{"compound": "Ni8CoFe3", "space_group": "C2/m, #12", "method": "DFT (LDA)", "density of states within about 0.4 eV of the Fermi level [states/eV per atom]": 0.953, "spin polarisation near the Fermi level [%]": -48.57, "largest spin moment on one atom [μB]": 2.699}
{"compound": "Mo3VSSe7", "space_group": "Pm, #6", "method": "DFT (LDA)", "density of states within about 0.4 eV of the Fermi level [states/eV per atom]": 0.324}